[r2SCAN] K2Zn(NH2)4(110) surface (space group P-1, no. 2), 2 H termination above H: γ_surf = 0.13 J m-2
[r2SCAN] BaPtGe (barium platinum germanide) (space group P2_13, no. 198), (100) face, Ge termination above Ba: γ_surf = 0.99 J m-2
[r2SCAN] Sc3AlO (scandium aluminum oxide) (space group Cmcm, no. 63), (130) face, Al termination above 3 Sc: γ_surf = 1.34 J m-2
[r2SCAN+rVV10] Cd4BeTe5 (cadmium beryllium telluride) (space group I-4, no. 82), (210) face, Te termination above Cd4BeTe3: γ_surf = 0.40 J m-2
[r2SCAN] CrGa (space group R-3m), (11-20) surface, ending in 2 Ga over 2 Cr: γ_surf = 1.31 J m-2
[r2SCAN+rVV10] HgCd7Te8 (mercury cadmium telluride) (space group F-43m, no. 216), (110) face, half a layer of Cd4Te4 termination above HgCd3Te4: γ_surf = 0.43 J m-2
[r2SCAN] MgH4C4O6 (space group C2/c), (111) surface, ending in half a plane of H over O: γ_surf = 0.33 J m-2
[r2SCAN] Zr4GeSi (space group P4/mcc), (001) surface, ending in half a plane of GeSi over 4 Zr: γ_surf = 2.05 J m-2
[r2SCAN+U] double perovskite Nd2CoMnO6(010) surface, O termination above O and Nd: γ_surf = 1.49 J m-2
[r2SCAN] Mg2PdF8 (magnesium palladium fluoride) (space group C2/m, no. 12), (11-1) face, F termination above F: γ_surf = 0.40 J m-2
[r2SCAN+U] Ca2MnTa2O8 (calcium manganese tantalum oxide) (space group C2/c, no. 15), (110) face, CaO termination above O: γ_surf = 0.92 J m-2
[r2SCAN+rVV10] Ba3TeS2(10-12) surface (space group P-3m1, no. 164), Ba3TeS2 termination above Ba3TeS2: γ_surf = 0.42 J m-2
[r2SCAN] RbCrO3Cl(001) surface (space group P2_1/c, no. 14), O termination above O: γ_surf = 0.13 J m-2
[r2SCAN+rVV10] C9H10AgNO3(001) surface (space group P2_1, no. 4), 2 H termination above O: γ_surf = 0.21 J m-2
[r2SCAN] CrNb2Se4 (space group C2/m), (20-1) surface, ending in Se over Se and Nb: γ_surf = 0.31 J m-2
[r2SCAN] Ag3Rh(PO4)2 (space group C2/m), (110) surface, ending in AgO (out of AgPO) over P (out of AgPO) and 2 O: γ_surf = 1.01 J m-2